Ti-Nb-Al compound TiNbAl4 [Pm] by r2SCAN (remark: doubtful) → formation energy referenced to the Cmmm phases of TiAl2 and NbAl2 -9.212 meV atom⁻¹
AgCuGa [P-6m2] by HSE12s → density of states within about 0.4 eV of the Fermi energy 0.253 states/eV per atom
CaAuBi2 [P4/nmm], (100) surface, 11.7 Å film by PET-MAD-S 1.6 (machine-learned potential) → surface formation energy 0.53 J/m^2
Sr-Pd-Sn compound SrPdSn3 [I4mm], zirconium replacing strontium (Zr_{Sr}), substitution level 1/5 by PET-OMat-S (machine-learned potential) → energy of substitution 2.55 eV
Co-Al compound Co2Al3 [I4/mmm], (101) facet, 8.6 Å slab by PBEsol+DMFT → largest persistent d-electron local moment in the paramagnet 0.485 Bohr magnetons, highest instantaneous on-site magnetic moment of the d electrons 1.417 Bohr magnetons, quasiparticle mass enhancement 1/Z 1.657
lanthanum rhodium selenide La2RhSe [R-3m] by AM05 → density of states within about 0.2 eV of the Fermi energy 0.624 states/eV per atom, average Fermi velocity 4.081 10⁵ m/s
silver indium selenide AgInSe2, (11-20) film, around 9 Å in thickness, indices relative to the ordered structure's axes by HISS (remark: doubtful: this k-mesh is coarse for a metal) → EA 4.52 eV
H1 La1 O1(110) [F-43m], 6.0 Å slab by LDA (remark: doubtful: it includes the strain energy of another functional's geometry) → surface formation energy 0.99 J/m^2
ZrSSe [P2/m], sheet, 2 layers by r2SCAN+D3(BJ) → cleavage energy E_cl 0.36 J/m^2
Mg2 P4 Si1 Sn1 [I-4], gallium replacing tin (Ga_{Sn}), substitution level 1/8 by r2SCAN → energy of substitution 0.50 eV
YbB2 [P6/mmm], neutral Yb vacancy, 54-atom cell, B-rich by r2SCAN → energy of formation 2.35 eV
orthorhombic CaGeO3 perovskite by WC → theoretical largest eigenvalue gap in the neighborhood of the Fermi level 2.169 eV, theoretical energy gap between occupied and unoccupied states 2.169 eV
chalcopyrite CuAlSe2, indium replacing copper (In_{Cu}), In doping level: 10% by r2SCAN → unit-cell edge length a 5.681 angstrom, lattice parameter c 11.09 angstrom, ⟨d_NN⟩ (dopant site, 4-fold coordination) 2.929 angstrom, lattice volume change on a per-atom basis 3.509 %
Cd6SSe2Te3 [P-4m2], neutral Cd-on-Te antisite (site 1 of 2), 24-atom cell by AM05 → theoretical largest eigenvalue gap in the neighborhood of the Fermi level 0.205 eV
Bi3 In1 Sb2 Te9 [Cm], sheet, 2 monolayers by HSE06+D3(BJ) (remark: doubtful) → VBM depth below vacuum 5.40 eV
Al4 As1 Ga4 N7 [Cm] by LDA → density of states within about 0.4 eV of the Fermi energy 0.039 states/eV per atom
PdHgRh2O6 [Cmmm], S substituting for O (2-fold site), 1 in 18 by r2SCAN+D3(BJ) → density of states within about 0.4 eV of the Fermi energy 0.618 states/eV per atom
Zr-Nb compound Zr2Nb, (100) film, thickness ≈ 8 Å, Ta substituted for the outermost Nb by PBEsol → mean nearest-neighbour distance 2.867 angstrom, separation of the outermost nuclei along the surface normal 6.539 angstrom, first-neighbor distance from a substitutional site to the film's host atoms 2.632 angstrom
TiHg, (101) film, about 14 Å thick, with Pd for the outermost Hg by r2SCAN (remark: doubtful) → total magnetic moment per atom 0.64 Bohr magnetons per atom
Sc3RhNi2 [P4/mmm], (101) surface, 9.0 Å film by SCAN+rVV10 (remark: doubtful) → density of states within about 0.2 eV of the Fermi energy 0.619 states/eV per atom
B1 Mg2 N3 Zn1 [P6_3/mmc], neutral nitrogen vacancy (V_{N}) (5-fold site), 42-atom simulation cell, with respect to the elemental phases by PBEsol → energy of formation 3.09 eV
Ge1 S1 Se9 Sn4 [Cm], sheet, 2 monolayers by HSE06+D3(BJ) → theoretical VBM–CBM gap 1.11 eV
magnesium tantalum nitride Mg2TaN3 [C2/c], (110) facet, 14.9 Å slab by HSEsol (remark: doubtful: it includes the strain energy of another functional's geometry) → surface formation energy 1.61 J/m^2
lithium magnesium titanium oxide Li2MgTiO4 [I-4m2], neutral titanium antisite on the magnesium site (Ti_{Mg}), 40-atom simulation cell, with respect to the elemental phases by MACE-MPA-0 (machine-learned potential) → energy of formation -0.89 eV